Computed values

r2SCAN run on NaCl-type tin monoarsenide finished: V/N = 23.8 Å³ per atom